Si (space group Fd-3m, No. 227), Mg_i at the core of the undissociated screw dislocation, Burgers vector 1/2⟨110⟩, line along ⟨110⟩, core structure: glide set, reconstructed with a double period, one defect per 15.4 Å of line by DFT (r2SCAN) (remark: an electronic state is unsure) => distance from Mg to its nearest atom (at the core, charge +1) 2.72 Å, Löwdin charge of Mg (at the core, charge +1) 1.55 e, Hirshfeld moment of Mg (at the core, charge +1) 0.03 μB, distance of its best site from the core's centre (charge +1) 1.3 Å, excess Voronoi volume of its best site in the clean core (charge +1) 4.7 %